Calculated properties

Compound; Space group; System; Theory; Remark; Result
low-density amorphous InGaZnO₄ (5.24 g/cm³) with an O vacancy; -; avg. over O sites with 2 O–In, 1 O–Ga and 1 O–Zn bonds; r²SCAN; "a learned potential made the glass; not checked against measurements"; relative site energy versus the average O site (q = +2) -0.07 eV
α-quartz SiO₂; P3₂21; B(Si)-C(O) complex, charge -1, spin 1, about C1 symmetry, nucleus: O with 2 Si at 1.60 to 1.63 Å, 2.78 Å from the atom with the most spin; PBEsol on HSE06 geometries; -; "isotropic ¹⁷O hyperfine constant A_iso -13.9 MHz; axial component of the ¹⁷O hyperfine tensor, (A∥ − A_iso)/2 -2.01 MHz; oxygen-17 quadrupole coupling constant (QCC) -4.99 MHz; spin density integrated over the atom's Voronoi cell 0.036 electrons"
the reaction HF* → F* + H* on Mo(110) precovered with 7.1 F per nm²; -; 1.12 nm² cell; rev-vdW-DF2; "this method missed its lab check on clean surfaces' barriers; the layer rearranges into a higher form than its reference, and a lower one may exist; an adsorbed state may be short-lived"; activation barrier relative to the adsorbed reactant 0.51 eV
ZrCl₄/a-HfO₂ (6.7 F nm⁻²); -; molecular adsorption, coverage 0.84 nm⁻²; r2SCAN+rVV10; "one small patch, and a learned potential made the glass; the surface is metastable, as it has a lower form; a bond of the surface opens"; "net QTAIM charge of the adsorbate 0.03 e; adsorption-induced vacuum level shift 0.37 eV"